InAsS₄ (I4̄), S-on-As antisite (SAs), growth conditions most conducive to defect formation | r²SCAN+rVV10 with HSE06 band edges | formation energy with Fermi level in mid gap: 1.65 eV
Zn₃BeTe₄ (I4̄2m), Zn self-interstitial (Znᵢ), growth conditions most conducive to defect formation | r²SCAN+rVV10 with HSE06 band edges (remark: further charges may be stable) | formation energy with Fermi level in mid gap: 3.02 eV
Pd3P2S8 (P-3m1), interstitial Li, in the growth that favours it most | r²SCAN+rVV10 with HSE06 band edges (remark: further charges may be stable) | formation energy with Fermi level in mid gap: 0.83 eV
Ba2SrO3 (Immm), Sr on Ba's site, in the growth that favours it most | r²SCAN with HSE06 band edges | formation energy with Fermi level in mid gap: -0.09 eV
BaAl₂O(BO₃)₂ (R32), Ba vacancy (VBa), growth conditions most conducive to defect formation | r²SCAN with HSE06 band edges (remark: further charges may be stable) | formation energy with Fermi level in mid gap: 1.98 eV
MgCd₄Te₅ (R3m), Mg-on-Cd antisite (MgCd), 3a position (0, 0, 0.6), optimal growth conditions for forming this defect | r²SCAN+rVV10 with HSE06 band edges | formation energy with Fermi level in mid gap: 0.00 eV
YScO3 (P63cm), Sc on Y's site, site 4b at 1/3 2/3 0.04, in the growth that favours it most | r²SCAN with HSE06 band edges | formation energy with Fermi level in mid gap: 0.53 eV
Pb₃GeO₅ (P2₁), interstitial H (Hᵢ), growth conditions most conducive to defect formation | r²SCAN with HSE06 band edges | formation energy with Fermi level in mid gap: 0.48 eV
Cd4SeS3 (R3m), Nd on Cd's site, site 3a at 0 0 0.5, in the growth that favours it most | r²SCAN+rVV10 with HSE06 band edges | formation energy with Fermi level in mid gap: 0.65 eV
2H-WS₂, Mo-on-W substitution (MoW), growth conditions most conducive to defect formation | r²SCAN+rVV10 with HSE06 band edges | formation energy with Fermi level in mid gap: -0.03 eV
rhombohedral Sb₂Te₃ (R3̄m), Sb vacancy (VSb), growth conditions most conducive to defect formation | r²SCAN+rVV10 with HSE06 band edges | formation energy with Fermi level in mid gap: -0.29 eV
GaN, Al-on-Ga substitution (AlGa), growth conditions most conducive to defect formation | r²SCAN with HSE06 band edges | formation energy with Fermi level in mid gap: -0.05 eV